First-principles data

Formula & System & Functional & Remark & Distance from the H atom to its nearest neighbour, Mo (charge +1) [Å] & Displacement of the H atom from the lattice site (charge +1) [Å] & Distance from the H atom to its nearest neighbour, Mo (charge 0) [Å] & Displacement of the H atom from the lattice site (charge 0) [Å] & Distance from the H atom to its nearest neighbour, Mo (charge -1) [Å] & Displacement of the H atom from the lattice site (charge -1) [Å] \\
\hline
2H-MoSe2 & hydrogen atom occupying a selenium lattice site (H(Se)) & DD-RSH-CAM & this charge state isn't settled & 2.07 & 0.68 & 2.03 & 0.75 & 2.00 & 0.80 \\